DFT results

* K2NaI3 (Immm), (100) surface, 7.2 Å film: DFT-r2SCAN valence band maximum below the vacuum level 5.4 eV